DFT results

monoclinic NaNpWO8S [C2] was studied in r2SCAN, where its S–O nearest-neighbor distance equals 1.49 angstrom, its W–O nearest-neighbor distance equals 1.78 angstrom, its Np–O nearest-neighbor distance equals 2.39 angstrom and its Na–O nearest-neighbor distance equals 2.45 angstrom.